Simulation summary

RPBE on rescaled r2SCAN geometries predicts that a self-supporting film (orientation (112), thickness 1.09 nm) of NbP [I4_1md] (non-symmetric slab, 10 layers of atoms, niobium-terminated upper face decorated with ordered oxygen adatoms at an areal density of 3.4 nm⁻²) has a N(EF) per atom of the conductor of 0.450 states/(eV atom).
RPBE on rescaled r2SCAN geometries predicts that a free-standing 0.79 nm diameter [100] nanowire of RhSi [Pnma] (20 atoms per repeat, as Rh10Si10) (remark: partly reconstructed from the ideal cut) has an electronic DOS per atom at the Fermi energy (smearing applied, Fermi energy in the bandgap) of 0.127 states/(eV atom).
PBEsol predicts that structurally amorphous Ta45C30N25 (quenched from the melt) (remark: some light atoms bonded to each other; a learned potential made the glass) has a density of states at the Fermi energy N(EF) of 0.30 states/(eV atom).
LDA on PBEsol geometries gives tungsten atoms randomly occupying rhodium lattice sites in Rh [Fm-3m] (12.0 defects per 100 lattice sites) a DOS at EF of 1.1 states/(eV atom).